InS (indium(II) sulfide) in No. 160 / PBE+D3 / minimum optical phonon frequency ω_min at the Γ point (imaginary modes negative) 47.06 cm⁻¹
Ni₃Al (trinickel aluminide) in No. 225 / EAM (force field) / minimum optical phonon frequency ω_min at the Γ point (imaginary modes negative) 226.6 cm⁻¹
cubic BaZrO3 in Pm-3m, +2.4% uniaxial strain along [111], other dimensions held / PBEsol / minimum optical phonon frequency ω_min at the Γ point (imaginary modes negative) 76.55 cm⁻¹
ScAgBr4 in P2/m / PBE+D3(BJ) / minimum optical phonon frequency ω_min at the Γ point (imaginary modes negative) 34.16 cm⁻¹ / average ε_∞ 4.570 / orientationally averaged refractive index in the long-wavelength limit 2.138
Pt₃Au in No. 221, constrained to the Ni₃Au lattice / MACE-MPA-0 (machine-learned potential) / minimum optical phonon frequency ω_min at the Γ point (imaginary modes negative) 186.5 cm⁻¹
Zn5Se2Te3 in I-4m2 / PBE / minimum optical phonon frequency ω_min at the Γ point (imaginary modes negative) 40.85 cm⁻¹
PbSnO₃ (lead metastannate) in No. 99 / PBEsol / minimum optical phonon frequency ω_min at the Γ point (imaginary modes negative) -63.25 cm⁻¹ / average ε_∞ 5.922 / orientationally averaged refractive index in the long-wavelength limit 2.433 / linear birefringence (e-ray index minus o-ray index) -0.083
SiGe in No. 1, under an applied pressure of 2.5 GPa / Tersoff (force field) (remark: doubtful: it relaxed to a cell whose proportions differ from the given one's by over 8%) / minimum optical phonon frequency ω_min at the Γ point (imaginary modes negative) 116.3 cm⁻¹
SrAuBi in No. 194, +0.5% equibiaxial strain in (101̄0) / PBE / minimum optical phonon frequency ω_min at the Γ point (imaginary modes negative) -26.00 cm⁻¹
L21 AuCuZn₂ / PBE+D3 / minimum optical phonon frequency ω_min at the Γ point (imaginary modes negative) 105.0 cm⁻¹
zinc-blende InP in F-43m, -0.75% uniaxial strain along [110] / PET-OMat-S (machine-learned potential) / minimum optical phonon frequency ω_min at the Γ point (imaginary modes negative) 284.4 cm⁻¹
BaAl₂SnO₆ in No. 155 / MACE-MPA-0+D3(BJ) (machine-learned potential) / minimum optical phonon frequency ω_min at the Γ point (imaginary modes negative) -219.9 cm⁻¹
WS₂ (tungsten(IV) sulfide), 2D sheet, ε_biax = +1% in plane / SevenNet-0 (machine-learned potential) / minimum optical phonon frequency ω_min at the Γ point (imaginary modes negative) 207.8 cm⁻¹
cubic perovskite BaMoO₃, under an applied pressure of 10 GPa / r2SCAN / minimum optical phonon frequency ω_min at the Γ point (imaginary modes negative) 159.5 cm⁻¹
CaSi₂ (calcium disilicide) in No. 213 / PET-OMat-S (machine-learned potential) / minimum optical phonon frequency ω_min at the Γ point (imaginary modes negative) 70.16 cm⁻¹
Al2PAs in R3m / PBE+D3(BJ) / minimum optical phonon frequency ω_min at the Γ point (imaginary modes negative) 85.91 cm⁻¹
ScPb₂TaO₆ in No. 123 / MACE-MPA-0+D3(BJ) (machine-learned potential) / minimum optical phonon frequency ω_min at the Γ point (imaginary modes negative) -128.8 cm⁻¹
Hf₃ZrO₈ in No. 111 / PBEsol / minimum optical phonon frequency ω_min at the Γ point (imaginary modes negative) 83.01 cm⁻¹ / average ε_∞ 5.251 / orientationally averaged refractive index in the long-wavelength limit 2.292 / linear birefringence (e-ray index minus o-ray index) -0.110
ScTaCl8 in P2 / PBE+D3(BJ) / minimum optical phonon frequency ω_min at the Γ point (imaginary modes negative) 42.44 cm⁻¹
InZrCN in No. 123 / SevenNet-0 (machine-learned potential) / minimum optical phonon frequency ω_min at the Γ point (imaginary modes negative) 115.8 cm⁻¹
AuSbMo₂O₈ in No. 3 / MACE-MPA-0 (machine-learned potential) / minimum optical phonon frequency ω_min at the Γ point (imaginary modes negative) -154.4 cm⁻¹
cubic lanthanum aluminium oxide in No. 221 / PET-MAD-S 1.6 (machine-learned potential) / minimum optical phonon frequency ω_min at the Γ point (imaginary modes negative) 154.4 cm⁻¹
hcp metallic silver, biaxially strained by +3% in the (0001) plane, cell otherwise fixed / PET-OMat-S (machine-learned potential) / minimum optical phonon frequency ω_min at the Γ point (imaginary modes negative) 68.41 cm⁻¹
InGaAl₂N₄ in No. 111, +1% equibiaxial strain in (001) / PBEsol / minimum optical phonon frequency ω_min at the Γ point (imaginary modes negative) 151.3 cm⁻¹ / average ε_∞ 5.755
CaCu5-type SrCu₅ / PBEsol / minimum optical phonon frequency ω_min at the Γ point (imaginary modes negative) 83.27 cm⁻¹
Ti₃CN₂ in No. 164 / MACE-MPA-0 (machine-learned potential) / minimum optical phonon frequency ω_min at the Γ point (imaginary modes negative) 120.5 cm⁻¹
In₂Ga₃NAs₄ in No. 160 / PET-OMAD-S (machine-learned potential) / minimum optical phonon frequency ω_min at the Γ point (imaginary modes negative) 29.18 cm⁻¹
Mg2CdZnSe4 in Pm, +1% uniaxial strain along [100] / PBE / minimum optical phonon frequency ω_min at the Γ point (imaginary modes negative) 42.49 cm⁻¹
Li2MgSn in P63/mmc / PET-MAD-S 1.6 (machine-learned potential) / minimum optical phonon frequency ω_min at the Γ point (imaginary modes negative) 22.62 cm⁻¹
GeS (germanium(II) sulfide), 2D sheet, ε_biax = +1% in plane / MACE-MPA-0 (machine-learned potential) / minimum optical phonon frequency ω_min at the Γ point (imaginary modes negative) 82.03 cm⁻¹
Pb₅CdTe₆ in No. 12, +4.5% strain along the [010] axis, no transverse cell relaxation / PBE / minimum optical phonon frequency ω_min at the Γ point (imaginary modes negative) -42.10 cm⁻¹
wurtzite cadmium(II) telluride / r2SCAN / minimum optical phonon frequency ω_min at the Γ point (imaginary modes negative) 28.28 cm⁻¹